DFT results

r²SCAN ΔSCF predicts that Ir_Ga in InGaZnO4 (indium gallium zinc oxide) (P2/m) (Ga and Zn ordered in rows, charge +2, atom: O with 1 Ir at 1.84 Å, 2 Zn at 2.08 to 2.09 Å and 1 Ga at 2.39 Å, 1.8 Å from the defect) (remark: such values missed their lab check; less sure, as charge may have moved towards the hole) has a core-level O 1s binding-energy shift (relative to the same site in the perfect crystal) of 1.89 eV, a core-level O 1s binding-energy shift (relative to the mean over O's sites in the perfect crystal) of 1.96 eV and a final-state (screening) part of the O 1s shift (relative to the same site in the perfect crystal) of -0.75 eV.